Crystal	Space group	System	lab value	Functional	Result
La4NiCu3	Pmm2	-	-	r²SCAN	saturation magnetisation μ_0M_s 0.003 T; spin polarisation at the Fermi level 0.0 %
La3CuGeSe7	P63	using the r2SCAN-rVV10 relaxed structure	band gap = 2.0 eV (hexagonal, approximate value)	G₀W₀@r2SCAN, plus r2SCAN's shift by spin-orbit coupling	calculated direct band gap 2.36 eV
LuThPt2	Amm2	-	-	r²SCAN	asymmetry parameter of the electric field gradient at Th 0.12
PdAuS2	R-3m	-	-	r²SCAN	Vzz at the Au nucleus -44.4 ×10²¹ V/m²; asymmetry parameter of the electric field gradient at Au 0.00; Au quadrupolar coupling constant CQ (absolute value) 587 MHz; max. NQR freq. (Au) 294 MHz
SrNiIrAs2	I-4m2	193Ir Mössbauer spectrum	-	r²SCAN	Ir quadrupole splitting 0.49 mm/s; Vzz at the Ir nucleus 3.21 ×10²¹ V/m²; asymmetry parameter of the electric field gradient at Ir 0.00
Na2Ir(OH)6	P-1	-	-	r2SCAN+rVV10	Vzz at the Ir nucleus -33.4 ×10²¹ V/m²; asymmetry parameter of the electric field gradient at Ir 0.63
Cs2RbZnF6	Fm-3m	-	-	r²SCAN	Curie temp. 64 K; T_MFA 86 K; Weiss constant θ 86 K; spin wave (SW) bandwidth WSW 92 meV; spin wave stiffness D 589 meV Å²; exchange stiffness constant 1.2 pJ/m
Ba2PtIrN2	Pmmm	-	-	r²SCAN	Vzz at the Ir nucleus -55.3 ×10²¹ V/m²; asymmetry parameter of the electric field gradient at Ir 0.08
F-43m BN(111)B on R-3c CaCO3(0001)	-	-	-	r2SCAN+rVV10	work of interfacial separation 1.87 J/m2; minimum atom–atom distance between film and substrate 1.49 Å; interface dipole potential step ΔV 2.84 eV
Ba3P4(110) covered by ZnTe(100)	-	-	-	r2SCAN+rVV10	work of interfacial separation 0.70 J/m2; interface dipole potential step ΔV 2.46 eV
Na2Ti6O13	C2/m	-	-	r²SCAN	√⟨u²⟩ per Cartesian component for Na at 298 K 0.213 Å; √⟨u²⟩ per Cartesian component for Ti at 298 K 0.068 Å; √⟨u²⟩ per Cartesian component for O at 298 K 0.090 Å
Ba7IrAu3	Cm	-	-	r²SCAN	Vzz at the Ir nucleus 6.51 ×10²¹ V/m²; asymmetry parameter of the electric field gradient at Ir 0.99; Ir quadrupolar coupling constant CQ (absolute value) 128 MHz; max. NQR freq. (Ir) 73.9 MHz